Computed values

## TaV3Co2 (Fmm2)
r2SCAN meta-GGA results
volume: 13.2 Å³ per atom

## TiCuAl5 (R3m), V substituting for Ti, 1 in 4
r2SCAN meta-GGA results
density of states within about 0.4 eV of the Fermi level: 0.554 states/eV per atom

## Cs2Sn2O3 (R-3m), barium-for-cesium substitution (site 2 of 2), dopant: Ba, 25%
r2SCAN meta-GGA results
lattice constant a: 6.129 Å
lattice constant c: 15.73 Å
mean distance from the doped site to its 6 nearest neighbours: 3.065 Å
change in volume per atom: -7.201 %

## LaYO3 (R-3), strontium-for-yttrium substitution, 1 out of 6
GGA-PBEsol results
lattice constant a: 5.999 Å
lattice constant c: 15.33 Å
mean distance from the doped site to its 6 nearest neighbours: 2.484 Å
change in volume per atom: 1.595 %

## NbMoSe3Te (P-3m1), sulfur-for-selenium substitution (site 3 of 3), 1 out of 18
optB88-vdW results
density of states within about 0.4 eV of the Fermi level: 0.455 states/eV per atom

## HfPtNiIn (F-43m), (110) surface plane, 6.8 Å thick
GGA-PBEsol results
density of states within about 0.2 eV of the Fermi level: 0.568 states/eV per atom

## Cs2ZrCl4Br2 (C2/m), neutral bromine vacancy, 36-atom supercell
r2SCAN meta-GGA results
mean outward shift of the defect site's first shell of neighbours: 0.231 Å
largest shift of a host atom: 0.414 Å

## Cs5CuAs2 (R-3m), (10-10) surface plane, 8.8 Å thick
r2SCAN+D3(BJ)-ATM results
remark: doubtful: it includes the strain energy of another functional's geometry
surface energy: 0.35 J/m²

## Ir4Si5 (P2_1/m), antimony-for-iridium substitution (next to 3 Ir and 7 Si), 1 out of 16
PET-OMAD-S (machine-learned potential) results
substitution energy: 3.94 eV

## Ca2PtSi (R3m)
r2SCAN meta-GGA results
density of states within about 0.4 eV of the Fermi level: 0.618 states/eV per atom

## La5Cu4Zn (P4/mmm), (101) surface plane, 7.1 Å thick
vdW-DF results
remark: doubtful: it includes the strain energy of another functional's geometry
surface energy: 1.21 J/m²

## LN-type ZnTiO3, ruthenium-for-zinc substitution, 1 out of 8
HSE06 hybrid DFT results
calculated widest gap near the Fermi level: 2.763 eV
calculated gap between filled and empty levels: 2.763 eV
measured: undoped ZnTiO3 (R-3): band gap = 3.06 eV

## Zr3In (P63/mmc), (0001) surface, 10.3 Å film
r2SCAN+D3(BJ)-ATM results
density of states within about 0.2 eV of the Fermi level: 1.427 states/eV per atom

## KHgC2N2I (Cmcm), strontium-for-potassium substitution, 1 out of 6
PET-MAD-S 1.6 (machine-learned potential) results
substitution energy: -2.34 eV

## Ta2Al (I4/mcm)
GGA-PBEsol results
formation energy: -0.13 eV per atom
measured: Ta2Al (P42/mnm): formation enthalpy = -34.2 kJ/mol (298 K, Knudsen effusion mass spectrometry)

## MoCo3Ni4 (I4/mmm)
GGA-PBEsol results
magnetic moment: 0.59 μB per atom

## PtCu6 (R-3)
MEAM (force field) results
volume: 12.3 Å³ per atom

## PtInF6 (C2/m), sheet, 1 layer
rVV10 results
cleavage energy: 0.29 J/m²

## NbPdTe2 (P2_1/c), 2D sheet, 2 monolayers
r2SCAN+D3(BJ) results
density of states within about 0.2 eV of the Fermi level: 0.421 states/eV per atom

## V7Pt (I4/mmm)
r2SCAN meta-GGA results
density of states within about 0.2 eV of the Fermi level: 0.702 states/eV per atom

## InNH5OF4 (P-1), neutral hydrogen vacancy (site 3 of 5), 24-atom supercell
PBEsol+SOC results
net spin moment of the cell: 1 μB
largest spin moment on one atom: 0.574 μB
largest orbital moment on one atom, in size: 0.000 μB

## orthorhombic perovskite YScO3
SevenNet-l3i5+D3(BJ) (machine-learned potential) results
volume: 12.3 Å³ per atom

## La2NiAgZn (P2_1/m)
HSE06 hybrid DFT results
density of states within about 0.4 eV of the Fermi level: 0.618 states/eV per atom
shear modulus (Hill average): 12.21 GPa
Young's modulus (Hill average): 33.97 GPa
Poisson's ratio (Hill average): 0.391

## rock-salt ZrN (Fm-3m), chromium-for-zirconium substitution, dopant: Cr, 6.25%
r2SCAN meta-GGA results
density of states within about 0.4 eV of the Fermi level: 0.344 states/eV per atom
spin polarisation near the Fermi level: 9.55 %
largest spin moment on one atom: 2.550 μB

## CaFe2SiP, thin film exposing the (100) face, approx. thickness 8 Å, Y instead of the outermost Ca
GGA-PBEsol results
remark: doubtful
mean distance to the nearest neighbour: 2.319 Å
height between the outermost atoms: 6.211 Å
distance from a replaced site to the nearest atom of the rest of the film: 2.928 Å

## Y4AlSe2 (Cmcm), (010) surface, 13.2 Å film
r2SCAN+SOC results
work function: 2.98 eV

## SnGe3C2 (P3m1)
GGA-PBEsol results
lowest optical phonon at the zone centre (negative if imaginary): 65.96 cm⁻¹

## Rb2Pd3S4 (Fddd), (010) surface plane, 5.4 Å thick
r2SCAN+rVV10 results
ionization energy: 3.68 eV

## Ta2NiS4 (P-3m1), sheet, 1 layer
PBEsol+DMFT results
largest lasting moment of a d shell in the paramagnet: 0.451 μB
largest instantaneous moment of a d shell: 1.042 μB
mass enhancement of the quasiparticles: 1.807

## BaWO4 (C2/c), nickel-for-tungsten substitution, 1 out of 4
PBEsol+U results
net spin moment of the cell: 4 μB
largest spin moment on one atom: 1.442 μB

## HfRuRhIn (F-43m), neutral hafnium vacancy, 32-atom supercell
TM results
density of states within about 0.4 eV of the Fermi level: 0.420 states/eV per atom

## Ta2WMn (P4/mmm), (110) surface plane, 11.0 Å thick
r2SCAN meta-GGA results
remark: doubtful: a missing or small moment may come from starting with too little spin, or none
density of states within about 0.2 eV of the Fermi level: 0.789 states/eV per atom